* cubic VW (space group Pm-3m): r²SCAN DOS within ~0.4 eV of E_F 0.879 states/eV per atom
* monoclinic ordered VW2.5Mo2.5 (space group C2/m): GGA-PBEsol DOS within ~0.4 eV of E_F 0.500 states/eV per atom
* Sc3Ga3Al2N8 (space group Cmm2), neutral Ga vacancy (site 2 of 2), 32-atom cell: DD-r²SCANH computed energy gap between occupied and unoccupied states 1.357 eV, cell spin magnetic moment 3 μB, largest on-site spin moment 0.716 μB
* triclinic MgPb5S2Se4 (space group P-1), V_{Pb} (q = 0) center (next to 6 Se), calculated in a cell of 36 atoms: HSE computed largest gap near E_F 1.005 eV, computed energy gap between occupied and unoccupied states 0.000 eV
* monoclinic Cd5Hg2MgTe8 (space group Pm): GGA-PBEsol DOS within ~0.4 eV of E_F 0.420 states/eV per atom
* K2TeSe3 (space group P21/c): PET-OMAD-S (machine-learned potential) ΔE_f -0.7 eV per atom
* monoclinic NiPS (001) surface (space group P21/c), 10.9 Å thick: GGA-PBEsol work function φ 5.1 eV
* orthorhombic BaS3 (100) surface (space group Aea2), 6.8 Å thick: r²SCAN+SOC γ_surf 0.3 J/m2